Computed values

Crystal & Space group & System & Theory & Remark & Result \\
\hline
holmium aluminate perovskite & - & - & HSE06 & 4f levels left out & calculated least direct gap 7.69 eV \\
BiSb₃S₆ & #11 & (102̄) face & r2SCAN+rVV10 & about 0.5 eV less on a face of like energy & semilocal ionisation energy 5.33 eV; semilocal electron affinity 4.45 eV \\
GdCd₂Sn & #123 & (111) face & r2SCAN & - & work function 3.76 eV \\
CdZn₇O₈ & #8 & - & r2SCAN & - & bulk modulus 142 GPa \\